Q: What does rev-vdW-DF2 give for solid Ti(C5Me5)2(OtBu) (molecular crystal, space group P21/c, 4 formula units per primitive cell)?
A: The mean Ti-O bond length is 1.871 Å, the mean Ti-C bond length is 2.432 Å, the shortest C···H contact between neighbouring molecules is 2.51 Å, the shortest intermolecular H···H distance is 2.16 Å and the shortest intermolecular C···C distance is 3.57 Å.